Simulation summary

When antimony replacing tellurium (Sb_Te) in Zn3S2Te (P3m1, #156) (1/4 substitution) is calculated with DFT-HSE06 (remark: doubtful), the total spin moment ms of the cell is 0.000 Bohr magnetons and the largest single-site spin moment (m_max) is 0.000 Bohr magnetons.

We ran HISS on RhZnSn(110) (F-43m, #216) (d_slab = 4.3 Å) and found that its calculated band gap is 0.00 eV.

We ran HISS on Ge5Si (P21/m, #11) and found that its calculated direct gap Eg,dir is 1.366 eV.

When TiNbMo5 (Fmm2) is calculated with PET-OMAD-S (machine-learned potential), the Hill-averaged shear modulus GH is 61.91 GPa, the Young's modulus (Voigt–Reuss–Hill average) is 168.8 GPa, the Poisson's ratio (Hill) is 0.363, the polycrystalline longitudinal sound velocity is 5.543 km/s, the speed of sound (shear waves, polycrystal) is 2.569 km/s and the Debye temperature from elastic constants is 344.1 K.

When the (100) surface of Fe3PtNi2 (Pmma) (3.6 Å film) is calculated with DFT-r2SCAN (remark: doubtful: it includes the strain energy of another functional's geometry), the surface energy per unit area is 2.38 J m-2.

We ran DFT-HSE06 on the (100) surface of AgCu2PSe4 (I-42m) (8.6 Å film) and found that its ionisation energy is 5.84 eV.

When Rb3TiCl6 (R-3, #148) is calculated with PET-OMat-S (machine-learned potential), the bulk elastic modulus is 14 GPa.

When Ir substituting for Si in beta-MoSi2 (P6222) (1 in 18) is calculated with DFT-r2SCAN, the cell length a is 4.650 Å, the unit cell dimension c is 6.501 Å, the avg. dopant–NN distance (10 neighbors) is 2.620 Å and the ΔV/V (per-atom volumes) is 1.653 %.

We ran BEEF-vdW on LaY2ScO6 (Cm) and found that its direction-averaged hole mass mh (harmonic mean) is 1.242 m_e.

We ran DFT-HSE06 on AuAg4In(11-20) (P3m1, #156) (d_slab = 7.4 Å) and found that its work function φ is 4.15 eV.

When a neutral silicon-on-tin antisite (Si_Sn) in ordered Sn0.2Si0.8 (Cm, #8) (cell size N_atoms = 30) is calculated with DFT-r2SCAN, the mean outward relaxation of the nearest neighbours around the defect is -0.177 Å and the largest host-atom relaxation distance is 0.197 Å.

When platinum replacing palladium (Pt_Pd) in Pd2P (Fm-3m, #225) (1/16 substitution) is calculated with SCAN+rVV10 (remark: doubtful: it includes the strain energy of another functional's geometry), the ΔE_sub is 0.06 eV.

When the (001) surface of wolframite-type MgMoO4 (P2/c) (7.3 Å film) is calculated with PET-MAD-S 1.6 (machine-learned potential), the surface energy per unit area is 1.11 J m-2.

When chromium replacing manganese (Cr_Mn) in NaMnO4 (P21/c, #14) (1/4 substitution) is calculated with MN15-L, the total spin moment ms of the cell is 1 Bohr magnetons and the largest single-site spin moment (m_max) is 0.690 Bohr magnetons.

We ran AM05 on AlB2-type MgB2 (P6/mmm, #191) and found that its DOS near EF (about ±0.4 eV) is 0.234 states/eV per atom.

We ran DFT-r2SCAN on a neutral gallium-on-arsenic antisite (Ga_As) (site 4 of 6) in In6GaPAs6 (Imm2, #44) (cell size N_atoms = 28) and found that its mean outward relaxation of the nearest neighbours around the defect is 0.024 Å and its largest host-atom relaxation distance is 0.082 Å.

We ran MS-B86bl on MgHg2Te3(010) (Cc, #9) (d_slab = 6.9 Å) (remark: doubtful: it includes the strain energy of another functional's geometry) and found that its surface energy per unit area is 0.18 J m-2.

We ran vdW-DF-C09 on Mg5Y (R32) and found that its DOS near EF (about ±0.2 eV) is 0.658 states/eV per atom.

We ran r2SCAN+D3(BJ) on TaPt (P4/nmm, #129) and found that its formation energy per atom is -0.68 eV/atom.

When NaIrS2(10-10) (P-3m1, #164) (d_slab = 6.3 Å) is calculated with HSEsol, the ionisation energy is 5.50 eV.

We ran DFT-r2SCAN on TaTi2Si3 (P2/m, #10) and found that its cell length a is 2.852 Å, its unit cell dimension b is 3.761 Å, its unit cell dimension c is 8.394 Å, its ρ is 6.708 g/cc, its mean distance to the closest neighbouring atom is 2.580 Å and its conventional unit cell angle β is 97.07 °.

We ran r2SCAN+D3(BJ) on a neutral Se vacancy (next to 1 In) in YInSe3 (P3m1) (35-atom cell) and found that its calculated largest spacing between adjacent energy levels near the Fermi level is 1.452 eV and its calculated HOMO-LUMO energy gap ΔEHL is 1.452 eV.

When Y2IrGe (P21/m, #11) is calculated with DFT-HSE06 (remark: doubtful: it includes the strain energy of another functional's geometry), the formation energy per atom is -0.96 eV/atom.

When CaLaCo4As4 (P4/mmm) is calculated with DFT-PBEsol, the net spin moment is 0.27 μB per atom.

We ran DFT-HSE06 on thallium replacing aluminum (Tl_Al) in SrRhAl4Si2 (P4/mmm, #123) (1/16 substitution) and found that its DOS near EF (about ±0.4 eV) is 0.187 states/eV per atom.

When PtAuAg2 (R-3m) is calculated with DFT-r2SCAN, the formation energy per atom is -0.06 eV/atom.

We ran r2SCAN+SOC on SrPtZn (Pnma, #62) and found that its DOS near EF (about ±0.4 eV) is 0.334 states/eV per atom.

We ran DFT (LDA) on a neutral selenium vacancy defect (Vac_Se) in Sc4As3Se (Cmmm, #65) (32 atoms per supercell, pure elements as reference) (remark: doubtful: it includes the strain energy of another functional's geometry) and found that its E_form is 4.47 eV.

When Hf8FeCoZn2 (I4/mmm, #139) is calculated with DFT-r2SCAN, the bulk elastic modulus is 124 GPa.

We ran PET-OMat-S (machine-learned potential) on a neutral nitrogen vacancy defect (Vac_N) (site 4 of 8) in ordered Sc0.125Ga0.625Al0.25N (Cm, #8) (32 atoms per supercell, pure elements as reference) and found that its E_form is 3.64 eV.

We ran DFT (LDA) on a neutral Pt-on-Mg antisite in MgHfPtPd (F-43m) (32-atom cell, from the pure elements) (remark: doubtful: it includes the strain energy of another functional's geometry) and found that its E_form is 0.29 eV.

When the (10-10) surface of MnAl6Si2 (P-62m) (5.9 Å film) is calculated with DFT-PBEsol, the mean distance to the closest neighbouring atom is 2.510 Å, the film thickness measured between the outermost atomic centers is 4.143 Å and the shortest interatomic distance d_min is 2.444 Å.